Computed values

r2SCAN+rVV10 gives ordered Hf0.5Zr0.5GeO4 [Pmmm] a theoretical bandgap energy of 1.87 eV.